DFT results

crystal, system, theory, remark, result
5-layer stack of BN in Ab Bc Ab Ba Ac stacking, "stacking listed bottom to top, anions in uppercase", r2SCAN+rVV10, -, spacing between the facing atomic planes of layers 1 and 2 (from the bottom) 3.277 Å; spacing between the facing atomic planes of layers 2 and 3 (from the bottom) 3.261 Å; spacing between the facing atomic planes of layers 3 and 4 (from the bottom) 3.269 Å; spacing between the facing atomic planes of layers 4 and 5 (from the bottom) 3.275 Å
monolayer WSe2 on bilayer MoSe2 in the AbA CaC AbA stacking configuration, "anion positions in capital letters, lowest plane first, strained to remove the lattice mismatch", r2SCAN+rVV10, not checked against measurements, spacing between the facing atomic planes of layers 1 and 2 (from the bottom) 3.250 Å; spacing between the facing atomic planes of layers 2 and 3 (from the bottom) 3.267 Å
5-layer stack of MoS2 in AbA BcB CaC AbA CaC stacking, "stacking listed bottom to top, anions in uppercase", optB86b-vdW, not checked against measurements, spacing between the facing atomic planes of layers 1 and 2 (from the bottom) 3.035 Å; spacing between the facing atomic planes of layers 2 and 3 (from the bottom) 3.034 Å; spacing between the facing atomic planes of layers 3 and 4 (from the bottom) 3.035 Å; spacing between the facing atomic planes of layers 4 and 5 (from the bottom) 3.036 Å
5-layer stack of WSe2 in AbA BcB CbC AcA CaC stacking, "stacking listed bottom to top, anions in uppercase", optB86b-vdW, not checked against measurements, spacing between the facing atomic planes of layers 1 and 2 (from the bottom) 3.198 Å; spacing between the facing atomic planes of layers 2 and 3 (from the bottom) 3.187 Å; spacing between the facing atomic planes of layers 3 and 4 (from the bottom) 3.199 Å; spacing between the facing atomic planes of layers 4 and 5 (from the bottom) 3.188 Å
3L-WS2 with AbA/CaC/AbA stacking order, "stacking listed bottom to top, anions in uppercase", optB86b-vdW, not checked against measurements, spacing between the facing atomic planes of layers 1 and 2 (from the bottom) 3.070 Å; spacing between the facing atomic planes of layers 2 and 3 (from the bottom) 3.070 Å
"a stack of MoS2, WS2 and MoS2 (bottom to top) in AbA BaB AbA stacking", "sites lettered from the bottom, anions in capitals, strained to a common lattice", LDA, not checked against measurements, spacing between the facing atomic planes of layers 1 and 2 (from the bottom) 2.938 Å; spacing between the facing atomic planes of layers 2 and 3 (from the bottom) 2.938 Å
4-layer stack of InSe in AbbA BccB CaaC AbbA stacking, "stacking listed bottom to top, anions in uppercase", optB86b-vdW, not checked against measurements, spacing between the facing atomic planes of layers 1 and 2 (from the bottom) 3.015 Å; spacing between the facing atomic planes of layers 2 and 3 (from the bottom) 3.011 Å; spacing between the facing atomic planes of layers 3 and 4 (from the bottom) 3.015 Å
"stack of α-In2Se3 (fourfold side up), α-In2Se3 (fourfold side down) and α-In2Se3 (fourfold side down) (bottom to top) in AcBbA BcCaB CaAbC stacking", "stacking listed bottom to top, anions in uppercase", optB86b-vdW, "not checked against measurements; rough, as the gap is nearly or fully closed", spacing between the facing atomic planes of layers 1 and 2 (from the bottom) 3.020 Å; spacing between the facing atomic planes of layers 2 and 3 (from the bottom) 2.910 Å